Simulation summary

r2SCAN+rVV10 gives tetragonal Ca₃H₄Br₂ (I4/mmm) an electron effective mass of 0.85 mₑ.

r²SCAN gives GeSiO4 (P-421m) an electron effective mass of 0.54 mₑ.

HSE06 with spin-orbit coupling where it matters gives hexagonal potassium niobium sulfide KNbS₂ (P6₃/mmc) (carriers: electrons) an electron effective mass of 0.64 mₑ.

r²SCAN predicts that spinel zinc gallate has an electron effective mass of 0.27 mₑ.